Within PBEsol, a neutral vacant P site (VP) (site 3 of 6) in In4Ga3P6As [No. 44] (28-atom cell, from the pure elements) is found to have a formation energy of 2.25 eV. Within PBEsol, substitutional N on the O site (NO) (next to 1 Ga and 1 Si) in Ca3Ga3Si2TaO14 [No. 150] (1 in 28) is found to have a substitution energy of 5.17 eV. SrAu6Ga4 [P-6m2] was studied in r2SCAN, where its DOS near EF (about ±0.4 eV) equals 0.318 states/eV per atom. Sr2Ca6Ir [No. 225] was studied in PBEsol, where its volume equals 39.4 Å³ per atom. Within rev-vdW-DF2, a neutral Hf vacancy (site 2 of 2) in Hf5TiN6 [R32] (48-atom cell, from the pure elements) (remark: doubtful: it includes the strain energy of another functional's geometry) is found to have a formation energy of 4.70 eV. Ni3Cu3Al2 [No. 156] was studied in BLYP, where its DOS near EF (about ±0.4 eV) equals 0.768 states/eV per atom, its spin polarization near EF equals -35.98 % and its maximum atom-resolved spin moment equals 0.581 μB. Sc3PtNi2 [No. 123] was studied in r2SCAN, where its E_f equals -0.76 eV per atom. Within AM05, BeCd2Te3 [Cmc21] (remark: doubtful: it includes the strain energy of another functional's geometry) is found to have an E_f of -0.36 eV per atom.